Simulation summary

According to DFT (r2SCAN), Ta₂S₅ (I4/mmm) (remark: doubtful: it includes the strain energy of another functional's geometry) has a formation energy of -0.62 eV per atom.
According to SCAN, SnSe₂ (I4/m) (remark: doubtful: it includes the strain energy of another functional's geometry) has a formation energy of -0.25 eV per atom. In the lab, SnSe2 (P-3m1) shows a formation enthalpy of -124.7 kJ/mol (298 K).
At the DFT-PBE level, SnGe2O6 (C222) shows a formation energy of -1.46 eV per atom.
According to DFT-PBEsol, TiK₂Cl₄Br₂ (Imm2) has a formation energy of -1.78 eV per atom.
At the DFT (r2SCAN) level, Pd3NiGeSi3 (Pm) shows a formation energy of -0.45 eV per atom.
According to DFT (LDA), Ti₃HfO₈ (C222) (remark: doubtful: it includes the strain energy of another functional's geometry) has a formation energy of -3.55 eV per atom.
At the r2SCAN+D3(BJ)-ATM level, MoWN₂ (P3m1) shows a formation energy of -0.44 eV per atom.
According to DFT-PBE, IrHfCaSrO₆ (I4̄) (remark: doubtful: it includes the strain energy of another functional's geometry) has a formation energy of -2.51 eV per atom.
According to DFT-PBE, CoAgAl2 (P4/mmm) (remark: doubtful: it includes the strain energy of another functional's geometry) has a formation energy of -0.31 eV per atom.
At the SevenNet-0 (machine-learned potential) level, SrSnS2 (P21/c) shows a formation energy of -1.29 eV per atom.
At the DFT-PBEsol level, zinc blende SiGe shows a formation energy of 0.02 eV per atom.
According to DFT-PBEsol, Ni₂RuIrSi₄ (Pm) has a formation energy of -0.63 eV per atom.
At the PET-OMAD-S (machine-learned potential) level, VTiCN (R3m) shows a formation energy of -1.19 eV per atom.
At the DFT-PBEsol level, PbMoCSn (P3m1) shows a formation energy of 0.92 eV per atom.
At the PBE+D3(BJ) level, VFeS₂Se₂ (P6̄m2) shows a formation energy of -0.54 eV per atom.
At the DFT-PBEsol level, Pb₆NiCo₂Mn₃ (Cmmm) shows a formation energy of 0.28 eV per atom.
At the DFT-PBEsol level, Ga₂In₂P₃As (Pm) shows a formation energy of -0.26 eV per atom.
At the MACE-MPA-0 (machine-learned potential) level, NiCoGeSi (Pm) shows a formation energy of -0.38 eV per atom.
According to DFT (r2SCAN), WC₃O₈ (C2) (remark: doubtful: it includes the strain energy of another functional's geometry) has a formation energy of -1.03 eV per atom.
According to rev-vdW-DF2, InScZrC (P6̄m2) (remark: doubtful: it includes the strain energy of another functional's geometry) has a formation energy of -0.69 eV per atom.
At the DFT (LDA) level, Cu₂Sc (I4₁/amd) (remark: doubtful: it includes the strain energy of another functional's geometry) shows a formation energy of -0.12 eV per atom.
According to MACE-MPA-0 (machine-learned potential), CdSnO₂ (P4/nmm) (remark: doubtful: it includes the strain energy of another functional's geometry) has a formation energy of -1.07 eV per atom.
At the DFT (LDA) level, Ta2Al3C4 (P63/mmc) (remark: doubtful: it includes the strain energy of another functional's geometry) shows a formation energy of -0.32 eV per atom.
At the DFT (LDA) level, HfZrN₂ (P4/mmm) shows a formation energy of -2.41 eV per atom.